Simulation summary

r2SCAN+U predicts that Y2MnFeO6 (space group #14) has a ΔE_f of -2.95 eV per atom.

PBEsol+DMFT at 600 K with a fixed double counting, paramagnetic predicts that CsCr2OS2 (space group #51) (double counting: fixed, kelvin: 600) has a paramagnetic DMFT band gap of 0.0 eV, a largest dynamically screened local magnetic moment along a single axis in the paramagnetic phase (DMFT) of 3.5 Bohr magnetons and a maximum instantaneous local moment along a single axis (DMFT) of 3.69 Bohr magnetons.

r2SCAN+U gives Ca4MnO5 (space group #139) a calculated band gap of 3.32 eV.

r2SCAN+rVV10 gives TiSnF8 (space group #5) a cell volume per atom of 13.1 Å³/atom.

r2SCAN meta-GGA predicts that Li2B11C3 (space group Cm) has a cell volume per atom of 7.0 Å³/atom.

r2SCAN meta-GGA predicts that Li11BiO8 (space group #164) has a net magnetic moment μ of 0.00 μB/atom.

r2SCAN meta-GGA gives U2IrC2 (space group #139) a ΔE_f of -0.46 eV per atom.

DFT (PBE) predicts that yavapaiite-type BaGe(PO4)2 (space group C2/m) has a calculated band gap of 4.11 eV.